Calculated properties

Sr2SnZrO6 (space group I4/m) by GGA-PBEsol => formation enthalpy -2.89 eV per atom